DFT results

AlCl3 + clean bixbyite In2O3(111) system, non-dissociative adsorption, θ = 0.56 nm⁻²
functional: r2SCAN+rVV10 in VASP
remark: not checked against measurements; counts from the monomer, though the vapour can be largely dimers
adsorption energy (negative if bound): -3.36 eV

SiH3(NMe2) adsorbed on bare Cu2O(111), coverage 0.81 per nm², intact
functional: RPBE-D3//r2SCAN+rVV10
remark: not checked against measurements; at best metastable, as a reacted form is lower in r2SCAN+rVV10
adsorption energy (negative if bound): -1.79 eV

adsorbed CF3 on bare Ru(0001), non-dissociative adsorption, θ = 0.99 nm⁻²
functional: r2SCAN+rVV10
remark: this method missed its lab check
adsorption energy (negative if bound): -2.39 eV

clean Ni(111) surface with adsorbed C6H5NH2, non-dissociative adsorption, θ = 1.20 nm⁻²
functional: vdW-DF2
remark: the same calculation in r2SCAN+rVV10 missed its lab check
adsorption energy (negative if bound): -0.87 eV

CH3F adsorbed on bare Rh(111), coverage 1.01 per nm², intact
functional: rev-vdW-DF2
remark: the same calculation in r2SCAN+rVV10 missed its lab check
adsorption energy (negative if bound): -0.25 eV

SiH2Cl2/monolayer WSe2, freestanding, non-dissociative adsorption, θ = 0.66 nm⁻²
functional: RPBE-D3//r2SCAN+rVV10
remark: not checked against measurements
adsorption energy (negative if bound): -0.39 eV

SiPh(OMe)3 adsorbed on amorphous SiO2 with 2.1 OSiMe3 and 2.1 OH per nm², non-dissociative adsorption, θ = 0.69 nm⁻²
functional: ωB97M-V//r2SCAN+rVV10
remark: not checked against measurements; distant slab atoms move, so it may depend on the cell's size; one small patch, and a learned potential made the glass; the surface is metastable, as it has a lower form
adsorption energy (negative if bound): -1.06 eV

adsorbed I2 on Si-terminated NiSi2(111)
functional: rev-vdW-DF2
remark: this method missed its lab check
adsorption energy (negative if bound): -0.95 eV
formation energy (against HI(g) and H2(g)): -0.94 eV

MeSO3H adsorbed on bare W(110), non-dissociative adsorption, θ = 0.88 nm⁻²
functional: r2SCAN+rVV10
remark: this method missed its lab check; at best metastable, as a reacted form is lower in r2SCAN+rVV10
adsorption energy (negative if bound): -1.20 eV

atomic F adsorbed on bare rutile TiO2(110), surface coverage 0.87 /nm²
functional: rev-vdW-DF2//r2SCAN+rVV10
remark: not checked against measurements; a self-trapped state could be lower; the gap nearly closes, so it's sensitive to the cell and method; depends on the slab's thickness
adsorption energy (negative if bound): -2.90 eV
adsorption energy (against half a free F2 molecule): -1.72 eV

SiMe3(NMe2) adsorbed on bare Si(100), with buckled dimers (p(2×2)), coverage 0.85 per nm², intact
functional: CCSD(T)-corrected RPA+rSE//r2SCAN+rVV10
remark: not checked against measurements
adsorption energy (negative if bound): -1.73 eV

single hydrogen atom adsorbed on the clean α-Al2O3(0001) surface, surface coverage 0.73 /nm²
functional: r2SCAN+rVV10
remark: not checked against measurements
adsorption energy (negative if bound): -1.20 eV
adsorption energy (against half a free H2 molecule): 1.13 eV

adsorbed GeH4 on the hydroxylated (-111) surface of monoclinic HfO2, with 2.3 terminal and 2.3 bridging OH groups per nm², non-dissociative adsorption, θ = 0.76 nm⁻²
functional: r2SCAN+rVV10
remark: not checked against measurements
adsorption energy (negative if bound): -0.47 eV

adsorbed Si3H8 on Si-terminated Mo3Si(110)
functional: optB88-vdW//rev-vdW-DF2
remark: the same calculation in rev-vdW-DF2 missed its lab check
adsorption energy (negative if bound): -1.95 eV
formation energy (against SiH4(g) and H2(g)): -1.76 eV

SiF4 adsorbed on OH-terminated amorphous InGaZnO4 (6.9 OH nm⁻²), non-dissociative adsorption, θ = 0.86 nm⁻²
functional: r2SCAN+rVV10
remark: not checked against measurements; one small patch, and a learned potential made the glass; the surface is metastable, as it has a lower form; a bond of the surface opens
adsorption energy (negative if bound): -1.44 eV

HCl(ads) on surface-fluorinated monoclinic-phase ZrO2(-111) with 18.0 F per 100 Å², non-dissociative adsorption, θ = 0.75 nm⁻²
functional: ωB97M-V//r2SCAN+rVV10
remark: not checked against measurements; the surface is metastable, as it has a lower form; a bond of the surface opens
adsorption energy (negative if bound): -0.38 eV

SiCl4 adsorbed on Si-terminated C54-TiSi2(111) precovered with 8.8 Si per nm², 1.36 nm² cell
functional: optB88-vdW//rev-vdW-DF2
remark: the same calculation in rev-vdW-DF2 missed its lab check on clean surfaces
adsorption energy (negative if bound): -0.50 eV
change in adsorption energy from the clean surface (positive if weaker): -0.01 eV

HCl adsorption complex on Si0.5Ge0.5(100)-(2x1) at an hydrogen coverage of one atom per dimer atom, non-dissociative adsorption, θ = 0.82 nm⁻²
functional: RPA+rSE@PBEsol//r2SCAN+rVV10
remark: not checked against measurements; one random arrangement of the alloy
adsorption energy (negative if bound): -0.20 eV

CH3N(CH3)CH2CHNCH3 adsorbed on Ni/Si-terminated NiSi(111)
functional: optB88-vdW//rev-vdW-DF2
remark: the same calculation in rev-vdW-DF2 missed its lab check
adsorption energy (negative if bound): -2.81 eV
formation energy (against CH4(g), NH3(g) and H2(g)): 3.12 eV

NH3 on the (111) surface of iridium precovered with 5.8 NH species per nm², simulation cell of 1.03 nm² in the surface plane
functional: RPBE//rev-vdW-DF2
remark: the same calculation in rev-vdW-DF2 missed its lab check on clean surfaces
adsorption energy (negative if bound): -0.04 eV
change in adsorption energy from the clean surface (positive if weaker): 0.70 eV

AlH3 adsorbate on Mo(110)
functional: optB88-vdW//rev-vdW-DF2
remark: the same calculation in rev-vdW-DF2 missed its lab check; some starts fell apart, so it may be short-lived
adsorption energy (negative if bound): -3.09 eV
formation energy (against Al(s) and H2(g)): -1.88 eV

tricarbonyl(1,3-cyclohexadiene)ruthenium adsorbed on bare monoclinic WO3(001), non-dissociative adsorption, θ = 0.92 nm⁻²
functional: HSE06-D3//r2SCAN+rVV10
remark: not checked against measurements
adsorption energy (negative if bound): -0.97 eV

MoOCl4 adsorbed on Si-terminated Mo5Si3(110)
functional: RPBE//rev-vdW-DF2
remark: the same calculation in rev-vdW-DF2 missed its lab check
adsorption energy (negative if bound): -1.52 eV
formation energy (against Mo(s), HCl(g), H2O(g) and H2(g)): -2.20 eV

SiI4 adsorbed on Si-terminated tetragonal MoSi2(112) precovered with 7.3 Si per nm², 1.24 nm² cell
functional: optB88-vdW//rev-vdW-DF2
remark: the same calculation in rev-vdW-DF2 missed its lab check on clean surfaces; the search may have missed a lower arrangement of the layer
adsorption energy (negative if bound): -1.02 eV